Calculated properties

1. ScAl (Pm-3m), dissolved Co, rich limits set by the pure elements or spontaneous vacancies, ignoring other compounds: r2SCAN (remark: this method missed its lab check; this route is in doubt) equilibrium activation energy Q for diffusion via Al vacancies in the Sc-rich limit, measured from its lowest-energy site 3.29 eV, Q (V_Al mechanism, equilibrium, Al-rich, from the most stable site) 4.33 eV
2. NiAl (#221), K impurity, chemical-potential range limited by precipitation of the pure elements or by vacancies forming spontaneously, without other compounds as competing phases: r2SCAN (remark: this method missed its lab check) equilibrium activation energy Q for diffusion via Al vacancies in the Ni-rich limit, measured from its lowest-energy site 2.56 eV, Q (V_Al mechanism, equilibrium, Al-rich, from the most stable site) 3.74 eV